At the HSE06 on r2SCAN geometries level, a Ga atom (bonded to 5 O; to 4 O without the defect; 2.74 Å from the defect) at interstitial H (charge -1; as a hydroxyl; nearest metals Zn at 2.6 Å, In at 2.7 Å, Ga at 2.7 Å, Zn at 2.8 Å and Ga at 2.9 Å) in InGaZnO4 in a low-density amorphous state at 4.75 g/cm³ (remark: such values missed their lab check; a learned potential made the glass; metals trap two of the electrons, and in HSE06 such forms are almost never as stable as charge +1; includes a lasting rearrangement of the glass) shows a quadrupole interaction constant C_Q of the ⁷¹Ga nucleus of -18.9 MHz.